Simulation summary

MACE-MPA-0 (machine-learned potential) gives InTi5 in P-6m2, no. 187 (at 10 GPa) a lowest optical phonon at the zone centre (negative if imaginary) of 55.04 cm⁻¹. PBEsol gives BaPtSn2Si in I4mm, no. 107 a lowest optical phonon at the zone centre (negative if imaginary) of 86.37 cm⁻¹. r2SCAN predicts that Na2TaBiO6 in R3 (-0.8% biaxial strain in the (0001) plane) has a lowest optical phonon at the zone centre (negative if imaginary) of 88.68 cm⁻¹, a mean electronic relative permittivity of 5.049, a long-wavelength refractive index (mean over directions) of 2.247 and a birefringence (extraordinary less ordinary index) of 0.040. PBEsol gives ZrMnCoGe in F-43m, no. 216 ((001) biaxial strain, ε∥ = +3%, ε⊥ = 0) a lowest optical phonon at the zone centre (negative if imaginary) of 165.4 cm⁻¹.